Calculations on hexagonal Pd$_6$GeSi$_2$ (10$\bar{1}$0) [P$\bar{6}$2m] (17.0 Å film) with DFT-PBEsol yield a density of states within about 0.2 eV of the Fermi level of 0.229 states/eV per atom. With DFT-PBEsol, we obtain for orthorhombic ordered W$_{0.25}$Mo$_{0.75}$ (010) [Immm] (8.9 Å film) a density of states within about 0.2 eV of the Fermi level of 0.884 states/eV per atom. With DFT-PBE, we obtain for orthorhombic ordered Ta$_{0.5}$Nb$_{0.5}$WSi$_4$ (010) [Cmm2] (4.0 Å film) a density of states within about 0.2 eV of the Fermi level of 0.873 states/eV per atom. Calculations on PtAgCu2 [Pmm2] with DFT-r2SCAN yield a density of states within about 0.2 eV of the Fermi level of 0.328 states/eV per atom and a mean Fermi velocity of 7.353 10⁵ m/s. Calculations on a sheet of InGaSe3 [R3m] (3 layers) with PBE+D3(BJ) yield a density of states within about 0.2 eV of the Fermi level of 0.081 states/eV per atom. With vdW-DF2, we obtain for the (10-11) surface of AgAl4 [R-3m] (7.5 Å film) (remark: doubtful) a density of states within about 0.2 eV of the Fermi level of 0.309 states/eV per atom. Calculations on a (100)-oriented film of BiIn (about 12 Å thick, with As for the outermost Bi) with DFT-PBEsol (remark: doubtful) yield a density of states within about 0.2 eV of the Fermi level of 0.286 states/eV per atom. Calculations on B20 NiSi (001) (6.7 Å film) with DFT (LDA) yield a density of states within about 0.2 eV of the Fermi level of 0.371 states/eV per atom.